{"formula": "Sn substituting for one Si atom at a depth of 4.4 Å in Co/Si-terminated CoSi(100)", "xc": "rev-vdW-DF2", "remark": "this method missed its lab check on pure metals; the clean slab may be magnetic", "E_f(Sn_Si) with μ_Sn from solid α-Sn and μ_Si from solid Si [eV]": 2.42}
{"formula": "magnesium incorporated at one Si lattice site 0.4 Å beneath the TaSi₂(101̄2) surface (Si-terminated)", "xc": "BEEF-vdW on rescaled rev-vdW-DF2 geometries", "remark": "the same calculation in rev-vdW-DF2 missed its lab check on pure metals", "substitutional formation energy E_form (Mg supplied by solid magnesium, Si removed to solid silicon) [eV]": 0.49, "segregation energy E_seg with respect to the same type of site at a depth of 4.2 Å (negative if this site is favoured) [eV]": -1.11}
{"formula": "Pt-doped stepped Mo(321) (one dopant atom on the Mo site 0.7 Å below the surface)", "xc": "RPBE on rescaled rev-vdW-DF2 geometries", "remark": "the same calculation in rev-vdW-DF2 missed its lab check on pure metals", "substitutional formation energy E_form (Pt supplied by solid platinum, Mo removed to solid molybdenum) [eV]": -0.73, "segregation energy E_seg with respect to the same type of site at a depth of 4.0 Å (negative if this site is favoured) [eV]": -1.03}
{"formula": "(112) slab of tetragonal MoSi₂ with one Pd atom substituted at the Mo site 1.1 Å below its Si-terminated surface", "xc": "BEEF-vdW on rescaled rev-vdW-DF2 geometries", "remark": "the same calculation in rev-vdW-DF2 missed its lab check on pure metals; metastable, as a structure with a displaced host atom lies lower", "substitutional formation energy E_form (Pd supplied by solid palladium, Mo removed to solid molybdenum) [eV]": 0.91, "segregation energy E_seg with respect to the same type of site at a depth of 5.0 Å (negative if this site is favoured) [eV]": -0.92}
{"formula": "single Pt-for-Si substitution 0.6 Å beneath the terminating Ni layer of δ-Ni₂Si(100)", "case": "lattice parameters b < a < c", "xc": "r²SCAN+rVV10 on rescaled rev-vdW-DF2 geometries", "remark": "the same calculation in rev-vdW-DF2 missed its lab check on pure metals; the clean slab may be magnetic", "substitutional formation energy E_form (Pt supplied by solid platinum, Si removed to solid silicon) [eV]": 2.14}
{"formula": "Al in place of one Si atom 2.6 Å below the Si-terminated MnP-type RhSi(011) surface", "case": "axes b < a < c", "xc": "rev-vdW-DF2", "remark": "this method missed its lab check on pure metals", "substitutional formation energy E_form (Al supplied by solid aluminum, Si removed to solid silicon) [eV]": 0.10, "segregation energy E_seg with respect to the same type of site at a depth of 4.2 Å (negative if this site is favoured) [eV]": -0.12}
{"formula": "Pd(111) with one Pd atom 2.3 Å below the surface replaced by P", "case": "P does not stay on-site when relaxed", "xc": "BEEF-vdW on rescaled rev-vdW-DF2 geometries", "remark": "the same calculation in rev-vdW-DF2 missed its lab check on pure metals", "substitution energy of P for Pd (P referenced to gas-phase PH₃ minus 3/2 H₂, Pd to solid Pd) [eV]": -1.37, "segregation energy E_seg with respect to the same type of site at a depth of 4.5 Å (negative if this site is favoured) [eV]": -0.29}
{"formula": "(111) face of copper with one aluminum atom incorporated substitutionally in its first atomic layer", "xc": "r²SCAN+rVV10 on rescaled rev-vdW-DF2 geometries", "remark": "the same calculation in rev-vdW-DF2 missed its lab check on pure metals", "substitutional formation energy E_form (Al supplied by solid aluminum, Cu removed to solid copper) [eV]": -0.89, "segregation energy E_seg with respect to the same type of site at a depth of 4.1 Å (negative if this site is favoured) [eV]": -0.17}
{"formula": "Zn in place of one Ir atom 1.8 Å below the Ir(100) surface", "xc": "RPBE on rescaled rev-vdW-DF2 geometries", "remark": "the same calculation in rev-vdW-DF2 missed its lab check on pure metals; the real surface reconstructs, unlike this one", "substitutional formation energy E_form (Zn supplied by solid zinc, Ir removed to solid iridium) [eV]": 0.04, "segregation energy E_seg with respect to the same type of site at a depth of 3.8 Å (negative if this site is favoured) [eV]": 0.02}
{"formula": "B in place of one Si atom 5.4 Å below the Si-terminated C49-TiSi2(021) surface", "case": "axes a < c < b", "xc": "BEEF-vdW on rescaled rev-vdW-DF2 geometries", "remark": "the same calculation in rev-vdW-DF2 missed its lab check on pure metals; the real surface would probably be partly covered by its own adatoms", "substitution energy of B for Si (B referenced to gas-phase BH₃ minus 3/2 H₂, Si to solid Si) [eV]": -0.38}
{"formula": "Si substituting for one Rh atom at a depth of 0.2 Å in Al/Rh-terminated RhAl(110)", "xc": "BEEF-vdW on rescaled rev-vdW-DF2 geometries", "remark": "the same calculation in rev-vdW-DF2 missed its lab check on pure metals", "substitutional formation energy E_form (Si supplied by solid silicon, Rh removed to solid rhodium) [eV]": 1.75, "segregation energy E_seg with respect to the same type of site at a depth of 4.3 Å (negative if this site is favoured) [eV]": -1.73}
{"formula": "F in place of one Co atom 1.9 Å below the Co/Si-terminated CoSi2(110) surface", "case": "F relaxes off the site", "xc": "rev-vdW-DF2", "remark": "this method missed its lab check on pure metals; metastable, as the impurity lies over 1 eV lower away from the site", "energy to replace cobalt with fluorine, using ferromagnetic solid cobalt and gas-phase HF minus ½ H₂ as reservoirs [eV]": 2.49, "segregation energy E_seg with respect to the same type of site at a depth of 3.8 Å (negative if this site is favoured) [eV]": 0.09}